{"formula": "amorphous SiO₂ surface with an OH density of 4.1 nm⁻²", "case": "reaction O-H* + Ru(PhEt)(Et-chd) → O-Ru(PhEt)(Et-chd·H)* (Ru(PhEt)(Et-chd) = (1-ethyl-1,4-cyclohexadiene)(ethylbenzene)ruthenium) at a full inhibitor layer of trimethoxy(propyl)silane (bound by Si(nPr)(OMe)3 + H* → SiC5H13O2* + CH4O; 2.8 per nm²), less one molecule per cell,, cell footprint 1.45 nm²", "xc": "rev-vdW-DF2//r2SCAN+rVV10", "remark": "not checked against measurements; from a constrained structure, not a true saddle; one patch of a glass that a learned potential made; the slab has a lower form", "saddle-point energy relative to the isolated reactants [eV]": 1.41, "activation barrier from the adsorbed state [eV]": 2.31, "TS energy on the inhibited surface relative to that on the uninhibited surface, each at its best site [eV]": 2.05}